Simulation summary

As3≡Ga• dangling bond near the Al2O3/In0.5Ga0.5As(110) interface, 0.8 Å into the In0.5Ga0.5As from interface 2, the lower (110) face of In0.5Ga0.5As against Al2O3, total charge 0, reaction: Ga• + HF → Ga-F + H | HSE06 (remark: one path at one site in one model; not checked against measurements) | ΔE(∞), reactants and products each at infinite separation 0.69 eV
Ga vacancy near the pseudomorphic Al0.25Ga0.75N/GaN(0001) interface, 1.6 Å into the GaN from interface 2 (N-face (000-1) GaN against Al0.25Ga0.75N), site bonded to 4 N | HISS (remark: one site in one model; a metastable level in HSE06; the defect moves or rebonds away from this site; the same calculation in HSE06 missed its lab check) | Fermi level position above the GaN VBM where the stable charge state changes between +3 and +2 1.63 eV
the first transition state in the aqueous cleavage of the Ge-Ge bond of Ge(GeH3)3-GeH3 (a cluster model of germanium) by HF with H3O⁺, 3 further explicit waters, etchant at 1 mol/L, its parts already together, dissociative path; at this point: Ge-Ge breaks and 2 H transfers | ωB97M-V/SMD//B3LYP-D4 | WBI(Ge–Ge_leaving) 0.50 | IAO net charge q(Ge) of the central atom 0.00 e | leaving-germanium IAO charge 0.45 e
the reaction Mo(C6H6)* → Mo* + C6H6* on Mo/Si-terminated tetragonal MoSi2(110) | r2SCAN+rVV10//rev-vdW-DF2 (remark: this method puts whole depositions too far uphill) | reaction energy with each species adsorbed separately 1.92 eV
Sc segregated to the coincidence interface between Cu(111) and Ru(0001), Γ = 1/0.72 atoms/nm², 13:12 interface supercell, twisted by 16.1°, Ru lattice strained -2.7% and -2.7% | PBEsol (remark: not checked against measurements; an idealized interface, with no sites tried inside the Ru) | segregation energy at the most stable site, relative to a substitutional site in bulk Cu (negative = favorable segregation) -0.65 eV
gaseous SnMe3(NCO), name: (isocyanato)trimethyltin | binary-encounter-Bethe (BEB) theory on G0W0 levels//ωB97X-D3(BJ) (remark: not checked against measurements) | E(σ_max) for electron-impact ionization 74 eV
RuSi (Pm-3m), Mn migration by the vacancy mechanism, on Si's site, paired with a vacancy of Si | r²SCAN (remark: this method missed its lab check; may not be converged with the cell's size) | activation energy for diffusion with a frozen-in vacancy concentration 3.32 eV
reaction cyclo[C(CH2)CCHCHCH]* → cyclo[CCCHCHCH]* + CH2* on Si-terminated ZrSi2(021) (axes c < a < b) | harmonic transition-state theory on optB88-vdW//rev-vdW-DF2 (remark: the same calculation in rev-vdW-DF2 missed its lab check on barriers; the barrier may be far too high, as the path may not begin at the reactant's lowest pose) | log10 of the forward rate constant in s⁻¹ at 200 °C -0.5 | log10 of the forward rate constant in s⁻¹ at 300 °C 2.0 | log10 of the forward rate constant in s⁻¹ at 400 °C 3.8 | log10 kb (s⁻¹ per site, unit coverages) at 300 °C 1.5
ordered Hf0.5Zr0.5O2 (No. 7), N replacing O, O site, 1 Hf + 2 Zr neighbours at a mean 2.11 Å, net moment 0 μB at charge +3 and 1 μB at charge +2, metastable form at charge +2 | DD-r2SCAN + one-dimensional multiphonon theory with HSE06 coupling (remark: it has rearranged away from the named sites; a lower electronic state was found; the carrier changes its orbital on the way; one vibration describes it poorly; from an extrapolated curve; near or past the s-wave limit, so it only shows fast capture; such values missed their lab check badly, and real capture can be far faster) | electron capture cross-section σn at 300 K via direct multiphonon emission, defect charge q = +3 before capture 1.3e-12 cm²
elementary step RhF6* → RhF5* + F* on H-covered Rh(111) with 9.9 preadsorbed H atoms per nm², surface cell area 1.01 nm² | r2SCAN+rVV10//rev-vdW-DF2 (remark: the same calculation in rev-vdW-DF2 missed its lab check on clean surfaces' barriers; the energy of spin polarization is rev-vdW-DF2's; any barrier to entering the layer is left out; the slab's lower magnetic state isn't used) | ETS relative to the gas-phase reactant -3.89 eV
monoclinic ZrO2 (No. 14), pair made of Si replacing Zr and Nb replacing Zr, charge 0, spin 1/2, about C1 symmetry, nucleus: O with 1 Nb at 2.00 Å and 2 Zr at 2.11 to 2.19 Å, 2.0 Å from the atom with the most spin | r2SCAN on HSE06 geometries (remark: in a test radical the isotropic part was over 25% off the all-electron value) | ¹⁷O Fermi contact term -0.27 MHz | anisotropic ¹⁷O hyperfine coupling constant b (A∥ = a + 2b) -4.12 MHz
Hf at the Cu(111)/bilayer graphene coincidence interface, one solute atom in 0.66 nm², cells matched 12:13 at the surfaces, in-plane twist 16.1°, graphene strains -1.5% and -1.5% | r2SCAN+rVV10 (remark: not checked against measurements; an idealized interface, with no sites tried inside the graphene) | free-surface segregation energy from a substitutional site in bulk Cu (negative if bound) (solute on the graphene fracture surface) 4.90 eV
MgAl2O4 spinel (Fd-3m), Ce on Mg's site | DD-RSH-CAM (remark: not checked against measurements) | emission bandwidth at 300 K for electron capture by a center of charge +2 0.86 eV
amorphous In-Ga-O with In:Ga = 1:5, O atom (bonded to 1 In and 2 Ga; 3.45 Å from the defect) at an O vacancy (charge 0; the missing O was bonded to 1 In and 2 Ga; nearest metals Ga at 1.6 Å, Ga at 2.1 Å, In at 2.2 Å, Ga at 3.0 Å and Ga at 3.3 Å) | r²SCAN (remark: such values missed their lab check; a learned potential made the glass) | ¹⁷O quadrupole coupling C_Q (eQV_zz/h) 5.55 MHz | ηQ 0.23
hexagonal La2O3 (No. 164), pair made of Si replacing La and N replacing O, charge state 0, at the O site coordinated by 4 La at 2.37–2.45 Å | r²SCAN (remark: such values missed their lab check) | initial-state O 1s BE shift vs. pristine bulk (one atom, 2.1 Å from defect center) 0.55 eV | O 1s ΔBE (initial state, defective minus perfect crystal, 2-atom average at 2.2 Å from the defect center) 0.35 eV | O 1s ΔBE (initial state, defective minus perfect crystal, 2-atom average at 3.4 Å from the defect center) -0.37 eV | initial-state O 1s BE shift vs. pristine bulk (one atom, 3.5 Å from defect center) 0.04 eV | initial-state O 1s BE shift vs. pristine bulk (one atom, 3.6 Å from defect center) 0.04 eV | initial-state O 1s BE shift vs. pristine bulk (one atom, 4.1 Å from defect center) 0.02 eV
gas-phase formation of Hf(OH)4 and HCl from Hf(OH)3Cl and H2O by protonolysis | ωB97X-D3(BJ) | ΔS of reaction at 1 bar and 298 K 9.4 J/(mol K) | ZPE contribution to the enthalpy of reaction -12.2 kJ/mol